Simulation summary

r2SCAN meta-GGA run on L10 NiCu in P4/mmm finished: average volume per atom = 10.9 Å³/atom